{"compound": "zinc-blende SiC", "system": "[001]–[110] shear strain: +2.4%", "method": "PBE", "orientationally averaged effective hole mass (harmonic average) [m_0]": 0.508, "elastic strain energy [meV atom⁻¹]": 4.568, "τ_shear [GPa]": 5.707, "experimental value": "unstrained SiC (3C, F-43m): hole mass 0.45 m_e"}